An O atom (of a hydroxyl; neighbours In at 2.19 Å (which has 6 O), In at 2.20 Å (5 O), In at 2.29 Å (5 O); H at 0.997 Å; 1.0 Å from the defect) at interstitial H (charge +1; as a hydroxyl; nearest metals In at 2.5 Å, In at 2.7 Å, In at 2.7 Å, Zn at 2.7 Å and Ga at 2.7 Å) in amorphous InGaZnO4 (cooled at 3 K/ps) was studied in r2SCAN with half a core hole (remark: such values missed their lab check; a learned potential made the glass), where its O K-edge XAS onset shift vs. the same atom in the defect-free structure equals 2.23 eV and its O K-edge XAS centroid shift vs. the same atom in the defect-free structure equals 1.36 eV.
An O atom (neighbours Ga at 1.97 Å (which has 5 O), Zn at 2.06 Å (5 O), In at 2.11 Å (5 O), In at 2.24 Å (6 O); 2.59 Å from the defect) at an O vacancy (charge 0; the missing O was bonded to 3 In and 1 Zn; nearest metals In at 1.5 Å, Zn at 1.8 Å, In at 2.3 Å, In at 2.9 Å and Zn at 3.3 Å) in a-In–Ga–Zn–O with cation ratio In:Ga:Zn = 5:1:6 was studied in LAK with a full core hole on r2SCAN geometries (remark: such values missed their lab check; a learned potential made the glass), where its O K-edge XAS onset shift vs. the same atom in the defect-free structure equals -0.50 eV and its O K-edge XAS centroid shift vs. the same atom in the defect-free structure equals -0.16 eV.
An O atom (neighbours Zn at 1.96 Å (which has 4 O), In at 2.12 Å (5 O), In at 2.13 Å (5 O), In at 2.23 Å (5 O); 3.53 Å from the defect) at an O vacancy (charge +2; the missing O was bonded to 4 In; nearest metals In at 1.8 Å, In at 2.3 Å, In at 2.7 Å, In at 2.7 Å and In at 3.4 Å) in amorphous indium zinc oxide with an atomic In:Zn ratio of 1:1 was studied in r2SCAN with a full core hole (remark: such values missed their lab check; a learned potential made the glass; the structure isn't a minimum in HSE06; includes a lasting rearrangement of the glass), where its O K-edge XAS onset shift vs. the same atom in the defect-free structure equals 0.19 eV and its O K-edge XAS centroid shift vs. the same atom in the defect-free structure equals 0.24 eV.
Within r2SCAN with half a core hole, an O atom (neighbours Zn at 1.84 Å (which has 3 O), Zn at 2.01 Å (4 O), Zn at 2.08 Å (4 O), Zn at 2.35 Å (5 O); 3.54 Å from the defect) at an O vacancy (charge +2; the missing O was bonded to 1 In and 3 Zn; nearest metals In at 2.1 Å, Zn at 2.3 Å, Zn at 2.7 Å, Zn at 3.1 Å and Zn at 3.2 Å) in amorphous indium zinc oxide with an atomic In:Zn ratio of 1:3 (remark: such values missed their lab check; a learned potential made the glass) is found to have an O K-edge XAS onset shift vs. the same atom in the defect-free structure of -0.50 eV and an O K-edge XAS centroid shift vs. the same atom in the defect-free structure of -0.37 eV.
Within LAK with a full core hole on r2SCAN geometries, an O atom (neighbours Ga at 1.85 Å (which has 4 O), Ga at 1.88 Å (4 O), In at 2.12 Å (5 O); 3.12 Å from the defect) at an O vacancy (charge +2; the missing O was bonded to 1 In and 2 Ga; nearest metals Ga at 2.2 Å, In at 2.6 Å, Ga at 3.0 Å, Zn at 3.4 Å and In at 3.5 Å) in amorphous In-Ga-Zn oxide (In:Ga:Zn = 1:3:2) (remark: such values missed their lab check; a learned potential made the glass; includes a lasting rearrangement of the glass) is found to have an O K-edge XAS onset shift vs. the same atom in the defect-free structure of 0.28 eV and an O K-edge XAS centroid shift vs. the same atom in the defect-free structure of 0.11 eV.
An O atom (neighbours Ga at 1.92 Å (which has 4 O), Zn at 1.99 Å (4 O), Zn at 2.01 Å (4 O), Zn at 2.07 Å (4 O); 2.55 Å from the defect) at an O vacancy (charge +2; the missing O was bonded to 4 Zn; nearest metals Zn at 2.2 Å, Zn at 2.3 Å, Zn at 2.5 Å, Zn at 2.6 Å and Zn at 2.7 Å) in a-In–Ga–Zn–O with cation ratio In:Ga:Zn = 1:3:6 was studied in r2SCAN with half a core hole (remark: such values missed their lab check; a learned potential made the glass), where its O K-edge XAS onset shift vs. the same atom in the defect-free structure equals -0.59 eV and its O K-edge XAS centroid shift vs. the same atom in the defect-free structure equals 0.03 eV.
Within r2SCAN with half a core hole, an O atom (of a hydroxyl; neighbours In at 2.22 Å (which has 6 O), In at 2.26 Å (6 O), In at 2.60 Å (7 O); H at 0.975 Å; 0.97 Å from the defect) at interstitial H (charge +1; as a hydroxyl; nearest metals In at 2.6 Å, In at 2.7 Å, In at 2.8 Å, Ga at 2.9 Å and In at 3.5 Å) in amorphous indium gallium oxide with an atomic In:Ga ratio of 3:1 (remark: such values missed their lab check; a learned potential made the glass) is found to have an O K-edge XAS onset shift vs. the same atom in the defect-free structure of 2.03 eV and an O K-edge XAS centroid shift vs. the same atom in the defect-free structure of 1.29 eV.
An O atom (neighbours Ga at 1.80 Å (which has 4 O), Ga at 1.82 Å (4 O), Ga at 2.34 Å (4 O); 3.01 Å from the defect) at an O vacancy (charge 0; the missing O was bonded to 3 Ga; nearest metals Ga at 1.1 Å, Ga at 1.7 Å, Ga at 2.6 Å, Ga at 3.1 Å and Ga at 3.5 Å) in amorphous Ga2O3 was studied in r2SCAN with half a core hole (remark: such values missed their lab check; a learned potential made the glass), where its O K-edge XAS onset shift vs. the same atom in the defect-free structure equals -0.86 eV and its O K-edge XAS centroid shift vs. the same atom in the defect-free structure equals -0.43 eV.
Within r2SCAN with a full core hole, an O atom (of a hydroxyl; neighbours Ga at 1.87 Å (which has 4 O), In at 2.13 Å (5 O); H at 1.001 Å; 1.0 Å from the defect) at interstitial H (charge +1; as a hydroxyl; nearest metals In at 2.5 Å, Ga at 2.5 Å, In at 2.6 Å, Ga at 3.0 Å and Ga at 3.0 Å) in amorphous In-Ga-Zn oxide (In:Ga:Zn = 1:2:1) (remark: such values missed their lab check; a learned potential made the glass; includes a lasting rearrangement of the glass) is found to have an O K-edge XAS onset shift vs. the same atom in the defect-free structure of 1.19 eV and an O K-edge XAS centroid shift vs. the same atom in the defect-free structure of 1.03 eV.
An O atom (neighbours Ga at 1.89 Å (which has 4 O), Zn at 1.97 Å (5 O), Zn at 2.06 Å (4 O), In at 2.63 Å (6 O); 2.02 Å from the defect) at an O vacancy (charge +2; the missing O was bonded to 2 In and 2 Zn; nearest metals Zn at 2.0 Å, In at 2.4 Å, In at 2.4 Å, Zn at 3.0 Å and Ga at 3.4 Å) in a-In–Ga–Zn–O with cation ratio In:Ga:Zn = 1:1:2 was studied in LAK with a full core hole on r2SCAN geometries (remark: such values missed their lab check; a learned potential made the glass; includes a lasting rearrangement of the glass), where its O K-edge XAS onset shift vs. the same atom in the defect-free structure equals -0.50 eV and its O K-edge XAS centroid shift vs. the same atom in the defect-free structure equals -0.04 eV.
An O atom (neighbours Ga at 1.82 Å (which has 4 O), Zn at 1.85 Å (4 O), In at 2.22 Å (4 O); 3.37 Å from the defect) at an O vacancy (charge 0; the missing O was bonded to 3 In and 1 Ga; nearest metals Ga at 1.5 Å, In at 1.8 Å, In at 2.3 Å, In at 2.8 Å and In at 3.8 Å) in a-In–Ga–Zn–O with cation ratio In:Ga:Zn = 4:1:1 was studied in r2SCAN with half a core hole (remark: such values missed their lab check; a learned potential made the glass), where its O K-edge XAS onset shift vs. the same atom in the defect-free structure equals -0.40 eV and its O K-edge XAS centroid shift vs. the same atom in the defect-free structure equals -0.02 eV.